With r2SCAN with semicore states, we obtain for an O atom (bonded to 2 In and 1 Zn at 1.92 to 2.08 Å) in low-density non-crystalline InGaZnO4 (mass density 5.53 g/cm³) (no defects, quench #4) (remark: such values missed their lab check; a learned potential made the glass) a ¹⁷O quadrupolar coupling constant C_Q of -4.58 MHz.